Calculated properties

ThAs8O18 (C2/c, No. 15)
functional: HSE06
calculated smallest direct band-gap energy E_g,dir: 5.57 eV
calculated band gap including spin-orbit coupling: 5.49 eV
calculated smallest same-k valence-to-conduction gap with SOC: 5.57 eV

Au(SeH)Se (C2/m)
functional: HSE06
calculated smallest direct band-gap energy E_g,dir: 0.93 eV
calculated band gap including spin-orbit coupling: 0.33 eV
calculated smallest same-k valence-to-conduction gap with SOC: 0.96 eV